{"formula": "MgYPd5P2", "sg": "P4/mmm", "case": "Ni substituting for Pd (14-fold site), 1 in 20", "xc": "MACE-MPA-0 (machine-learned potential)", "ΔE_sub [eV]": 0.93}
{"formula": "CuAuCaGe2", "sg": "I-4m2", "case": "(100) facet, t_film = 4.2 Å", "xc": "GGA-PBEsol", "remark": "doubtful", "electronic DOS in a window of about ±0.2 eV centered on the Fermi energy [states/eV per atom]": 0.438}